Computed values

- amorphous Al57Si20B16Sr7 oxide: r2SCAN+rVV10 (remark: a learned potential made the glass) ρ 2.889 g/cm^3, elastic modulus 92.382 GPa, average cation coordination 4.292, average bond distance 1.809 Å, formation energy -3.064 eV per atom
- Al2O3–MgO–HfO2–SiO2 glass (25.8 mol% Al2O3, 34 mol% MgO, 22.6 mol% HfO2, 17.6 mol% SiO2): r2SCAN+rVV10 (remark: a learned potential made the glass) ρ 4.41 g/cm^3
- amorphous Fe56P24B20: DFT (r2SCAN) (remark: a learned potential made the glass) ρ 6.35 g/cm^3
- Ge16Se57S27 glass (at.%): r2SCAN+rVV10 (remark: a learned potential made the glass) ρ 3.63 g/cm^3
- amorphous Co55Fe21Nb17Ta7: DFT (r2SCAN) (remark: a learned potential made the glass) ρ 9.472 g/cm^3, mean coordination 12.635, average bond distance 2.637 Å, formation energy 0.065 eV per atom
- Al2O3–SiO2–P2O5 glass (35.3 mol% Al2O3, 52.9 mol% SiO2, 11.8 mol% P2O5): r2SCAN+rVV10 (remark: a learned potential made the glass) ρ 2.526 g/cm^3, elastic modulus 79.404 GPa, average cation coordination 4.111, average bond distance 1.681 Å, formation energy -2.952 eV per atom
- amorphous B34Al33Si33 oxide: r2SCAN+rVV10 (remark: a learned potential made the glass) ρ 2.319 g/cm^3, elastic modulus 62.596 GPa, average cation coordination 3.768, average bond distance 1.610 Å, formation energy -2.862 eV per atom
- Si0.57Al0.34B0.09O1.19N0.4 glass: r2SCAN+rVV10 (remark: a learned potential made the glass) ρ 2.668 g/cm^3, elastic modulus 120.861 GPa, average cation coordination 3.983, average bond distance 1.702 Å, formation energy -2.454 eV per atom
- Al2O3–SiO2–ZrO2 glass (49.3 mol% Al2O3, 29.9 mol% SiO2, 20.9 mol% ZrO2): r2SCAN+rVV10 (remark: a learned potential made the glass) ρ 3.381 g/cm^3, elastic modulus 130.883 GPa, average cation coordination 4.703, average bond distance 1.842 Å, formation energy -3.216 eV per atom
- TiO2–SiO2 glass (72 mol% TiO2, 28 mol% SiO2): r2SCAN+rVV10 (remark: a learned potential made the glass) ρ 3.34 g/cm^3
- amorphous Al89Ba11 oxynitride with 43% N: r2SCAN+rVV10 (remark: a learned potential made the glass) ρ 3.55 g/cm^3
- amorphous Ge30Te38Se32: r2SCAN+rVV10 (remark: a learned potential made the glass) ρ 4.88 g/cm^3